rhombohedral Ga7P4Sb3 (R3m), +0.75% (11-20) biaxial strain by DFT-PBEsol => average volume per atom 23.8 Å^3/atom
orthorhombic Ag2GeSiTe4 (Fmm2) by DFT-PBEsol => average volume per atom 29.6 Å^3/atom